{"formula": "HfO2", "sg": "Pca21", "case": "Sc on Hf's site next to Ta on Hf's site, charge +1, spin 1/2, about C1 symmetry, nucleus: Hf with 7 O at 2.01 to 2.24 Å, 2.24 Å from the atom with the most spin", "xc": "r2SCAN on HSE06 geometries", "remark": "the electron may be partly the host's own; the isotropic part lacks core polarization", "isotropic hyperfine coupling constant of ¹⁷⁷Hf [MHz]": -15.1, "axial part (A∥ − A_iso)/2 of the ¹⁷⁷Hf hyperfine tensor [MHz]": -0.59}
{"formula": "HfZrO4", "sg": "Pc", "case": "Al atom occupying a Hf lattice site adjacent to a Ta atom occupying a Hf lattice site (Al_Hf–Ta_Hf), polar orthorhombic phase, Hf and Zr in alternate (001) planes, charge -1, spin 1/2, about C1 symmetry, nucleus: Hf with 7 O at 2.04 to 2.26 Å, 3.78 Å from the atom with the most spin", "xc": "hybrid DFT (HSE06)", "remark": "hardly checked against measurements for such a metal; the isotropic part lacks core polarization", "isotropic hyperfine coupling constant of ¹⁷⁷Hf [MHz]": 2.36, "axial part (A∥ − A_iso)/2 of the ¹⁷⁷Hf hyperfine tensor [MHz]": 0.38}